Computed values

PET-OMat-S (machine-learned potential) gives AlPt in #123 an average volume per atom of 14.8 A^3/atom.